DFT results

r2SCAN+rVV10 gives cubic Zr₂TcIn (Fm-3m) a K0 of 146 GPa.
r2SCAN+rVV10 predicts that Zr2Se (P63/mmc) has a K0 of 115 GPa.
r²SCAN gives triclinic Ca₁₁Mg(O₂)₆F₁₂ (P1) a K0 of 93 GPa.
r2SCAN+rVV10 predicts that cubic Nb₃Au (Pm-3n) has a K0 of 196 GPa.
r2SCAN+rVV10 gives rhombohedral Zn₃Al₂Te₆ (R3) a K0 of 39 GPa.
r²SCAN gives tetragonal Sr₅Ag₂O₈ (I4/mmm) a K0 of 99 GPa.
r2SCAN+rVV10 gives YMnIr (Pnma) a K0 of 120 GPa.
r2SCAN+rVV10 gives tetragonal Cu₃GaTe₄ (I-42m) a K0 of 62 GPa.
GGA-PBEsol predicts that hexagonal V₃₆CrRh₁₇C₁₈ (P-6m2) has a K0 of 262 GPa.
r2SCAN+U+rVV10 predicts that monoclinic ferrous oxide (C2/c) has a K0 of 169 GPa. As measured, FeO (wüstite, Fm-3m) has a bulk modulus of 150 GPa (298 K, DAC XRD compression).
r²SCAN predicts that tetragonal LiGeBO₄ (I-4) has a K0 of 98 GPa.
r2SCAN+U gives tetragonal CeMn₂Ge₄O₁₂ (P4/nbm) a K0 of 126 GPa.